Computed values

1. β-NaS (P63/mmc), external pressure of 6 GPa: PBE+D3(BJ) conduction-band effective mass 0.57 mₑ
2. BaSrHfPbO6 (F-43m): LAK (remark: doubtful) conduction-band effective mass 0.34 mₑ
3. GeY2S4 (I-4m2): LDA conduction-band effective mass 0.35 mₑ
4. AlGaO3 (R-3), +1.5% biaxial strain in the (0001) plane: LDA conduction-band effective mass 0.32 mₑ
5. ordered Hf0.5Ti0.5O2 (Pnc2), +1.2% (001) biaxial strain: PBEsol (remark: doubtful) conduction-band effective mass 1.93 mₑ
6. ScSnSe2I (I-4m2): PBEsol conduction-band effective mass 0.19 mₑ
7. SrCaC2O6 (Pmc21), +2.25% biaxial strain in the (001) plane, other dimensions held: r2SCAN conduction-band effective mass 0.87 mₑ
8. ScAlGa2O6 (scandium aluminum gallium oxide) (Cm): r2SCAN conduction-band effective mass 0.37 mₑ